Si2GeC [P63mc], biaxially strained by +3% in the (0001) plane | LDA | DOS at the Fermi level 0.177 states/eV per atom | strain energy E_s 17.45 meV per atom | mean in-plane stress σ_∥ (positive = tensile) 6.326 GPa
Cu7Zn [P2/m], biaxially strained by -0.8% in the (001) plane | PBE+D3(BJ) | DOS at the Fermi level 0.297 states/eV per atom
CuZnInSb2 [Pmmm] | PBE (remark: doubtful) | DOS at the Fermi level 0.459 states/eV per atom
LuNbC2 [R-3m] | r2SCAN | DOS at the Fermi level 0.146 states/eV per atom
CoAg [R-3m], at a pressure of 12 GPa | PBE | DOS at the Fermi level 1.045 states/eV per atom | mean Fermi speed 3.525 10⁵ m/s | degree of spin polarisation around E_F -72.35 % | largest local magnetic moment (spin contribution) 1.730 μ_B
Li2TaOsS6 [R3] | r2SCAN (remark: doubtful: the k-mesh, or the interpolation on it, may be too coarse) | DOS at the Fermi level 0.733 states/eV per atom
VWSb2 [P-3m1] | PBEsol | DOS at the Fermi level 0.972 states/eV per atom | mean Fermi speed 2.611 10⁵ m/s | degree of spin polarisation around E_F -39.78 % | largest local magnetic moment (spin contribution) 1.512 μ_B
Ba2TiNbO6 [P4/mmm], -2% uniaxial strain along [100] | PBE | DOS at the Fermi level 0.209 states/eV per atom | strain energy E_s 4.753 meV per atom | uniaxial stress σ (positive in tension) -5.542 GPa
A15 Mo3Al [Pm-3n] | PBEsol | DOS at the Fermi level 0.434 states/eV per atom
Co2Cu2InTl [P-6m2] | AM05 | DOS at the Fermi level 0.800 states/eV per atom | degree of spin polarisation around E_F -46.97 % | largest local magnetic moment (spin contribution) 1.305 μ_B
simple cubic germanium [Pm-3m] | PBEsol | DOS at the Fermi level 0.474 states/eV per atom | G_VRH 24.02 GPa | polycrystalline Young's modulus (Hill) 65.39 GPa | C11 176.4 GPa | C12 29.60 GPa | C44 8.71 GPa [observed: Ge (Fd-3m): Young's modulus 138 GPa; Ge (cubic, Fd-3m): shear modulus 53.82 GPa (298 K)]
TaGaB4 [Pmmm] | PBE | DOS at the Fermi level 0.218 states/eV per atom | G_VRH 118.8 GPa | polycrystalline Young's modulus (Hill) 301.6 GPa
VNiCu [Imm2], +3% uniaxial strain along [001], other dimensions held | PBEsol | DOS at the Fermi level 0.724 states/eV per atom | mean Fermi speed 3.326 10⁵ m/s | strain energy E_s 10.66 meV per atom | uniaxial stress σ (positive in tension) 9.680 GPa
L12 FeNi3, uniaxial strain ε = +0.5% along [001] | PBEsol | DOS at the Fermi level 0.764 states/eV per atom | degree of spin polarisation around E_F -60.36 % | largest local magnetic moment (spin contribution) 2.864 μ_B | strain energy E_s 0.158 meV per atom | uniaxial stress σ (positive in tension) 0.960 GPa [observed: unstrained FeNi3 (Cu3Au type, Pm-3m): ordered moment 2.97 μB (for Fe, ordered, neutron diffraction)]
AuAgMg2 [P4/mmm] | PBEsol | DOS at the Fermi level 0.270 states/eV per atom | mean Fermi speed 12.16 10⁵ m/s
Pb2CGe [P-4m2] | r2SCAN | DOS at the Fermi level 0.265 states/eV per atom | mean Fermi speed 4.394 10⁵ m/s